DFT results

At the r2SCAN level, Ti8CuAg3 (P4/mmm, tetragonal) shows an interband ε2 (3 eV) of 12 and an interband ε2 (5 eV) of 5.9.
At the r2SCAN+rVV10 level, BaCu (R-3m, rhombohedral) shows an interband ε2 (3 eV) of 6.0 and an interband ε2 (5 eV) of 2.0.